With r2SCAN, we obtain for an In atom (bonded to 6 O; 3.98 Å from the defect) at an O vacancy holding two H (charge 0; as two H on metals; the missing O was bonded to 3 In and 1 Zn; nearest metals In at 2.1 Å, In at 2.3 Å, Zn at 2.3 Å, In at 2.4 Å and Zn at 2.9 Å) in amorphous InGaZnO4 (remark: not checked against measurements; a learned potential made the glass; includes a lasting rearrangement of the glass; with the core hole its sign may differ) an initial-state contribution to the In 1s binding energy shift from the average over In atoms in the defect-free film of -0.25 eV and a defect-induced initial-state shift in the In 1s binding energy of the same atom of 0.31 eV.
With r2SCAN+rVV10, we obtain for a C atom (in C9H23Al2O2; bonded to H, O and 2 C; one of 2 alike) of the adsorbed product of the step O-SiMe3* + [AlMe2(OiPr)]2 → O-Al2Me3(OiPr)2* + SiMe4 (earlier: SiMe3(NMe2) binds at O-H and loses NMe2 as HNMe2) on α-cristobalite SiO2(101) surface with 4.9 single silanol groups per nm² (adsorbate coverage of 0.61 per nm²) (remark: the product may have lower forms) a C-H bond distance of 1.09 angstrom, a C-O bond distance of 1.45 angstrom, a C-C bond distance of 1.51 angstrom and a Δz above the uppermost heavy atom of the adsorbate-free surface of 1.7 angstrom.